Calculated properties

Formula & Symmetry & Method & Remark & Mixing enthalpy with respect to Pnma ScAlO₃ and Pnma ScInO₃ [meV atom⁻¹] \\
\hline
Sc2AlInO6 & P21/c & SevenNet-0+D3(BJ) (machine-learned potential) & doubtful: the cell and its end members may not have kept one structure & 20.18 \\